Simulation summary

* Ba₆NNa₁₆ [Im3̄m, no. 229]: DFT (r2SCAN) on-site magnetic moment m_Ba 0.06 μB
* Bi₂CoMnO₆ [C2/c, no. 15]: r2SCAN+U on-site magnetic moment m_Co 2.56 μB, on-site magnetic moment m_Mn 2.75 μB
* Br₆CeCsK₂ [P2₁/c, no. 14]: r2SCAN+U on-site magnetic moment m_Ce 1.00 μB
* BaEuKO₆W [F4̄3m, no. 216]: DFT (r2SCAN) on-site magnetic moment m_Eu 5.91 μB
* CaCl₆KPu [P3̄1c, no. 163]: r2SCAN+rVV10 on-site magnetic moment m_Pu 4.71 μB
* CuGeZr₂ [P2₁/m, no. 11]: DFT (r2SCAN) on-site magnetic moment m_Cu 0.04 μB
* Cs₃F₇Pu [Cm, no. 8]: DFT (r2SCAN) on-site magnetic moment m_Pu 3.52 μB
* La₂NiO₆Os [R3̄, no. 148]: r2SCAN+U on-site magnetic moment m_Ni 1.67 μB, on-site magnetic moment m_Os -0.94 μB, on-site magnetic moment m_O -0.04 μB
* Fe2Ni6Pt [C2/m]: DFT (r2SCAN) on-site magnetic moment m_Fe 3.15 μB, on-site magnetic moment m_Pt 0.35 μB
* LaNi12 [I4/mmm]: DFT (r2SCAN) on-site magnetic moment m_La -0.12 μB
* CeKS₄Si [P2₁/m, no. 11]: r2SCAN+rVV10 on-site magnetic moment m_Ce 0.99 μB
* FeCo15Ni4 [P4/mmm]: DFT (r2SCAN) on-site magnetic moment m_Fe 2.91 μB
* CsNa2PuCl6 [R3]: r2SCAN+U on-site magnetic moment m_Pu 4.72 μB
* K4CuMg3F12 [Im-3m]: DFT (r2SCAN) on-site magnetic moment m_Cu 0.80 μB
* Li₂MgO₄Rh [P2/m, no. 10]: DFT (r2SCAN) on-site magnetic moment m_Rh 0.49 μB
* CoPtRh₄ [P4/mmm, no. 123]: DFT (r2SCAN) on-site magnetic moment m_Co 2.22 μB